DFT results

Crystal	Symmetry	Case	Method	Remark	Result
sulvanite-type copper vanadium selenide	-	started as Cmm2	r2SCAN-L	-	theoretical band gap 0.92 eV
Ir7Ga	Fm-3m	-	rMS-RPBEl	-	volume 14.0 Å³ per atom
Hg5Mg2Se7	R-3m, rhombohedral	-	r²SCAN	-	volume 22.9 Å³ per atom
MoO6SnZr	Cm, monoclinic	-	GGA-PBEsol	-	magnetic moment 0.21 μB per atom
Zn3Pb5S8	Pm	-	HSE	-	formation energy -0.57 eV per atom
Ir4SnZn3	I4/mmm, tetragonal	-	DFT-LDA	-	volume 13.9 Å³ per atom
La2CuO4	Cmce	+1% biaxial strain in the (001) plane	r²SCAN	-	longest distance from O to its first shell of neighbours 2.762 Å; strain normal to the (001) plane -1.209 %
AlGa2InSb4	Ama2, orthorhombic	-	GGA-PBEsol	-	formation energy -0.09 eV per atom
BaClCs2I3	Immm, orthorhombic	-	r2SCAN0	-	volume 55.9 Å³ per atom
Au2Mg3Pt	P4/mmm, tetragonal	-	GGA-PBEsol	-	formation energy -0.67 eV per atom
CdGaHf4N2	P-6m2, hexagonal	-	rSCAN	doubtful: it includes the strain energy of another functional's geometry	formation energy -1.19 eV per atom
In6PbSr2	P-3m1, trigonal	-	HSEsol	-	theoretical band gap 0.00 eV
MoPd3Rh5	Imm2, orthorhombic	-	r²SCAN	-	lattice constant a 3.827 Å; lattice constant b 8.187 Å; lattice constant c 8.162 Å; density 12.08 g/cm³; mean distance to the nearest neighbour 2.669 Å
MgNi2Pd2Pt4	Imm2, orthorhombic	-	HSE	-	magnetic moment 0.39 μB per atom
C18H12N2Se2	C2, monoclinic	-	HSE06+D3(BJ)	-	theoretical band gap 3.62 eV
BaFeO8S2	P-3m1, trigonal	-	r²SCAN	-	volume 14.4 Å³ per atom